Computed values

Crystal	Case	Theory	Remark	Density [g/cm³]	Effective polar phonon frequency [cm-1]
monoclinic HfO<sub>2</sub>, space group P21/c, with Ce substituted on 6.25% of the cation sublattice	clamped to the polar phase's (111) plane at 0% biaxial strain, in its own lowest orientation, one quasi-random Hf30Ce2O64 cell	r2SCAN+rVV10	the monoclinic phase is strongly distorted	9.783	229
t-Hf<sub>0.5</sub>Zr<sub>0.5</sub>O<sub>2</sub>:La (P42/nmc) with 12.5% La on the cation sublattice and 3.12% charge-compensating V_O on the O sublattice	stress-free, one quasi-random Hf14Zr14La4O62 cell	r2SCAN+rVV10	the tetragonal cell is distorted, and is tetragonal only on average	8.006	240